Sn2PbLi8 (R-3m) by r2SCAN => bare conduction-electron plasma energy E_p 4.13 eV, smallest eigenvalue of the unscreened plasma frequency tensor 2.91 eV, energy of the lowest plasmon mode 12.07 eV, α_s (opaque sample) 49 %, luminous transmittance T_lum for a 10 nm thin film 41 %, width of the hyperbolic frequency range 0.00 eV
PdCuAuGa (Pmmm) by r2SCAN => bare conduction-electron plasma energy E_p 6.88 eV, smallest eigenvalue of the unscreened plasma frequency tensor 6.44 eV, plasmonic FOM (−Re ε/Im ε) at 633 nm 0.33, α_s (opaque sample) 34 %, luminous transmittance T_lum for a 10 nm thin film 30 %, width of the hyperbolic frequency range 0.00 eV